DFT results

Formula & Symmetry & System & Theory & Result \\
\hline
(010) HfO$_{4}$Sn surface & P2$_{1}$/m, #11 & 3.5 Å thick layer & DFT-PBEsol & surface energy σ 1.03 J m⁻² \\
AlCNbW & P6$_{3}$mc, #186 & Cd$_{Al}$ defect, 1 in every 8 substituted & DFT-PBEsol & density of states N(E) averaged over approximately E$_{F}$ ± 0.4 eV 0.422 states/eV per atom \\